Calculated properties

[r2SCAN+U] LuWO5 (space group C2/c, monoclinic), element: O: surface V_O formation energy = 4.15 eV
[r2SCAN+U] V2SiO4 (space group Fd-3m, cubic): surface V_O formation energy = 4.92 eV
[r2SCAN+U] NaMo2(PO4)3 (space group C2), element: O: surface V_O formation energy = 3.49 eV
[r2SCAN] Sr2Bi3FeO12 (space group P-1, triclinic): surface V_O formation energy = 0.08 eV
[r2SCAN] Ag6Mo2O9 (space group R-3m, rhombohedral), element: O: surface V_O formation energy = -0.16 eV
[r2SCAN+U] A-site-ordered perovskite LaCu3Fe4O12, element: O: surface V_O formation energy = 0.16 eV
[r2SCAN+U] Ca2Mo3O8 (space group P-1, triclinic): surface V_O formation energy = 4.60 eV
[r2SCAN+U] AgV2O6 (space group P-1, triclinic), element: O: surface V_O formation energy = -0.43 eV
[r2SCAN] Na2ZnCoO4 (space group P2/c, monoclinic), element: O, face: (1 2 1): surface V_O formation energy = 1.49 eV
[r2SCAN+U] HfV2O7 (space group Pmmn, orthorhombic), element: O: surface V_O formation energy = 4.70 eV
[r2SCAN] KBa3BiZn2Ge3O14 (space group P2_1, monoclinic), element: O, face: (0 0 1): surface V_O formation energy = 0.26 eV
[r2SCAN] LaTa2VO9 (space group Pna2_1, orthorhombic), element: O: surface V_O formation energy = 2.68 eV
[r2SCAN+U] CuVO4 (space group C2/c, monoclinic), element: O: surface V_O formation energy = -0.90 eV
[r2SCAN+U] SrV10O15 (space group Cmce): surface V_O formation energy = 4.35 eV
[r2SCAN+U] NiFe2Si2O8 (space group P21/c), element: O: surface V_O formation energy = 4.39 eV
[r2SCAN+U] CuV2O6 (space group P-1), element: O: surface V_O formation energy = 2.35 eV
[r2SCAN] LaTa3O9 (space group Pnma, orthorhombic): surface V_O formation energy = 5.17 eV
[r2SCAN+U] NaPbVO5 (space group C2/c), element: O: surface V_O formation energy = 0.60 eV
[r2SCAN] BiNb3O10 (space group P-1), element: O, face: (1 0 0): surface V_O formation energy = -1.77 eV
[r2SCAN+U] CoVO4 (space group Cmcm, orthorhombic), element: O: surface V_O formation energy = 0.33 eV
[r2SCAN+U] PbMgV2O8 (space group C2/m, monoclinic), element: O: surface V_O formation energy = 0.03 eV
[r2SCAN+U] NaCa3CeV3O13 (space group P-1, triclinic), element: O: surface V_O formation energy = 3.54 eV
[r2SCAN] B-Nb2O5 (space group C2/c), element: O: surface V_O formation energy = 4.32 eV
[r2SCAN] KBaMnUO6 (space group P4/nmm, tetragonal), element: O: surface V_O formation energy = 3.92 eV
[r2SCAN+U] low-temperature tetragonal La2NiO4, element: O: surface V_O formation energy = 5.09 eV
[r2SCAN] BaCaO2 (space group R-3m, rhombohedral), element: O: surface V_O formation energy = 5.89 eV
[r2SCAN+U] Zn2NiFe3O8 (space group C2/m, monoclinic), element: O: surface V_O formation energy = 0.50 eV
[r2SCAN+U] GeV2MoO10 (space group P2_1, monoclinic), element: O: surface V_O formation energy = 2.71 eV
[r2SCAN] Zn2NiO4 (space group P4_122, tetragonal), element: O: surface V_O formation energy = 0.43 eV
[r2SCAN] BiVO5 (space group C2/c, monoclinic), element: O: surface V_O formation energy = -0.12 eV
[r2SCAN] Sr2FeCrO8 (space group P-1, triclinic), element: O: surface V_O formation energy = 1.35 eV
[r2SCAN+U] YFe2O5 (space group Cmc2_1, orthorhombic): surface V_O formation energy = 0.90 eV